Computed values

Compound & Symmetry & System & experiment & Theory & Remark & Result \\
\hline
Ir$_2$BiSbSe$_2$ & P2$_1$ & - & - & DFT (r2SCAN) & - & m$_h$* (harmonic average over directions) 0.373 m_0; median optical excitation energy 3.247 eV; ΔE$_{mix}$ vs. P213 IrBiSe and P213 IrSbSe 5.485 meV atom⁻¹ \\
Rb$_2$WF$_4$Cl$_2$ & C2/m & - & - & hybrid DFT (HSE06) & - & DOS within ~0.4 eV of E$_F$ 0.030 states/eV per atom \\
TaW$_2$Mo$_8$ & C2/m & - & - & r²SCAN+SOC & - & calculated energy gap 0.00 eV \\
Tl$_2$ZnI$_4$ & P2$_1$ & neutral vacancy on the iodine sublattice (site 2 of 4), pure-element reservoirs, 28-atom supercell & - & r²SCAN+rVV10+SOC & doubtful: it includes the strain energy of another functional's geometry & formation energy E$_f$ 3.58 eV \\
HgZn$_2$Te$_3$ & Imm2 & - & - & DFT (LDA) & doubtful: it includes the strain energy of another functional's geometry & E$_f$ -0.29 eV per atom \\
IrRh$_5$Pt$_4$ & P4/mmm & gold substitutional on rhodium (site 1 of 3), x_Au = 10% & - & DFT-PBEsol & - & DOS within ~0.4 eV of E$_F$ 1.450 states/eV per atom \\
cotunnite HfO2 & Pnma & Li substituting for Hf, 1 in 8 & undoped HfO2 (monoclinic, P21/c): band gap 5.7 eV & hybrid DFT (HSE06) & - & calculated maximum bandgap in the neighbourhood of the Fermi energy 3.859 eV; calculated energy gap between occupied and unoccupied states 0.000 eV; cell spin magnetic moment 3 μ_B; maximum local spin moment 0.735 μ_B \\
MgCd$_2$SSe$_2$ & P3m1 & - & - & PET-OMat-S (machine-learned potential) & - & lowest optical phonon frequency at Γ (imaginary shown as negative) 45.03 cm^-1 \\
(10$\bar{1}$1)-oriented Ir surface & R$\bar{3}$m & 11.7 Å slab & - & r²SCAN+SOC & doubtful: it includes the strain energy of another functional's geometry & surface energy σ 2.54 J m-2 \\
CrCo$_5$ & C2/m & - & - & PBEsol+SOC & doubtful & DOS within ~0.2 eV of E$_F$ 1.337 states/eV per atom; maximum local spin moment 1.361 μ_B; highest atom-resolved orbital moment m$_L$ in absolute value 0.050 μ_B \\
ordered Hf$_{0.5}$Ti$_{0.5}$NbO$_4$ & Pmm2 & neutral vacancy on the niobium sublattice (site 2 of 2), pure-element reservoirs, 24-atom supercell & - & rMS-RPBEl & doubtful: it includes the strain energy of another functional's geometry & formation energy E$_f$ 4.08 eV \\
Ni$_2$Si & - & film with its surfaces parallel to the (100) planes, roughly 8 Å in thickness, outermost Ni sites occupied by Pt & - & DFT-PBEsol & - & DOS within ~0.2 eV of E$_F$ 0.397 states/eV per atom \\
MgAg$_5$Ga$_6$ & C2/m & - & - & DFT (LDA) & - & DOS within ~0.4 eV of E$_F$ 0.322 states/eV per atom \\
(110)-oriented Ta$_5$W$_4$Al surface & P4/mmm & 4.6 Å slab & - & HSE12s & - & DOS within ~0.2 eV of E$_F$ 0.975 states/eV per atom \\
(100)-oriented BaMgAg surface & I4/mmm & 11.8 Å slab & - & hybrid DFT (HSE06) & - & vacuum work function 2.85 eV \\
ordered CdS$_{0.5}$Se$_{0.5}$ & Cm & - & - & hybrid DFT (HSE06) & - & calculated maximum bandgap in the neighbourhood of the Fermi energy 1.791 eV; calculated energy gap between occupied and unoccupied states 1.791 eV \\
SrRh$_2$Sn$_2$ & Cmme & antimony substitutional on tin (5-fold site), site fraction 1/12 & - & hybrid DFT (HSE06) & - & DOS within ~0.4 eV of E$_F$ 0.470 states/eV per atom \\
Au$_6$Ag$_5$Cu & Immm & - & - & DFT (r2SCAN) & - & E$_f$ -0.06 eV per atom \\
Mo$_2$C & - & film with its surfaces parallel to the (11$\bar{2}$0) planes, roughly 10 Å in thickness, outermost Mo sites occupied by W & - & DFT-PBEsol & - & average nearest-neighbor distance ⟨d$_{NN}$⟩ 2.066 angstrom; vertical height h between the lowest and highest atoms 9.003 angstrom; substituent–host NN distance in the slab 1.994 angstrom \\
FePd$_9$Sn$_2$ & P4/mmm & neutral interstitial oxygen atom, calculated in a cell of 24 atoms & - & PBEsol+DMFT & - & largest paramagnetic-state d-shell local moment at long times 2.908 μ_B; largest equal-time local magnetic moment of any d shell 3.009 μ_B \\
LiScTl$_2$F$_6$ & Fm$\bar{3}$m & - & - & DD-r²SCANH & - & calculated maximum bandgap in the neighbourhood of the Fermi energy 7.168 eV; calculated energy gap between occupied and unoccupied states 7.168 eV \\
VPd$_5$As & P4/mmm & - & - & r²SCAN+rVV10 & - & DOS within ~0.4 eV of E$_F$ 0.508 states/eV per atom; spin polarization around the Fermi energy 57.91 %; maximum local spin moment 2.051 μ_B \\
CdZn2S3 & P31m & (10-10) surface, 11.7 Å film & - & hybrid DFT (HSE06) & - & ionisation energy 6.64 eV \\
ordered NbWS$_{3.5}$Te$_{0.5}$ & P1 & neutral vacancy on the sulfur sublattice (site 1 of 7), calculated in a cell of 24 atoms & - & r²SCAN+D3(BJ) & - & mean radial shift ⟨Δr⟩ of the defect's first neighbours (negative if inward) -0.109 angstrom; maximum host-atom displacement Δr$_{max}$ 0.165 angstrom \\